YBi2ScO8 (space group No. 5) by r2SCAN+rVV10 → calculated density 7.57 g/cc, E_compound − E_competing phases 43 meV/atom, cohesive energy (E_coh) 5.25 eV atom⁻¹